Simulation summary

r2SCAN+rVV10 gives charge-compensated Lu-doped tetragonal HfO2 (P42/nmc) with Lu on 6.25% of cation sites and vacancies on 1.56% of O sites (stress-free, one quasi-random Hf30Lu2O63 cell) a mean Bader charge of Lu of 2.24 e, a mean Bader charge of Hf of 2.74 e and a mean Bader charge of O of -1.37 e.
r2SCAN+rVV10 predicts that monoclinic (P21/c) Hf0.5Zr0.5O2 with Lu on 6.25% of the cation sites and Ta on 6.25% of the cation sites (stress-free, one quasi-random Hf14Zr14Lu2Ta2O64 cell) has a mean Bader charge of Lu of 2.21 e, a mean Bader charge of Hf of 2.72 e, a mean Bader charge of Zr of 2.68 e, a mean Bader charge of Ta of 3.04 e and a mean Bader charge of O of -1.35 e.
r2SCAN+rVV10 gives the antipolar Pbca phase of Hf0.5Zr0.5O2 with Lu substituted on 18.8% of the cation sites and 4.69% of the O sites vacant for charge compensation (stress-free, one quasi-random Hf13Zr13Lu6O61 cell) (remark: a more distorted form of the stress-free antipolar phase is lower) a mean Bader charge of Lu of 2.22 e, a mean Bader charge of Hf of 2.72 e, a mean Bader charge of Zr of 2.68 e and a mean Bader charge of O of -1.37 e.
r2SCAN+rVV10 gives vacancy-compensated Lu-doped Pca2₁ Hf0.5Zr0.5O2, Lu on 6.25% of cation sites and vacancies on 1.56% of O sites ((111) film at -2% biaxial strain, one quasi-random Hf15Zr15Lu2O63 cell) a mean Bader charge of Lu of 2.20 e, a mean Bader charge of Hf of 2.72 e, a mean Bader charge of Zr of 2.68 e and a mean Bader charge of O of -1.36 e.
r2SCAN+rVV10 predicts that polar Pca2₁ HfO2 with cation-site fractions of 6.25% Lu and 6.25% Nb (stress-free, one quasi-random Hf28Lu2Nb2O64 cell) has a mean Bader charge of Lu of 2.22 e, a mean Bader charge of Hf of 2.73 e, a mean Bader charge of Nb of 2.88 e and a mean Bader charge of O of -1.35 e.
r2SCAN+rVV10 gives monoclinic (P21/c) ZrO2 with Lu on 6.25% of the cation sites and compensating vacancies on 1.56% of the O sites (clamped to the polar phase's (001) plane at +2% biaxial strain, in its own lowest orientation, one quasi-random Zr30Lu2O63 cell) a mean Bader charge of Lu of 2.20 e, a mean Bader charge of Zr of 2.68 e and a mean Bader charge of O of -1.35 e.
r2SCAN+rVV10 predicts that the antipolar Pbca phase of Hf0.5Zr0.5O2 with Lu substituted on 12.5% of the cation sites and 3.12% of the O sites vacant for charge compensation (stress-free, one quasi-random Hf14Zr14Lu4O62 cell) has a mean Bader charge of Lu of 2.22 e, a mean Bader charge of Hf of 2.72 e, a mean Bader charge of Zr of 2.68 e and a mean Bader charge of O of -1.36 e.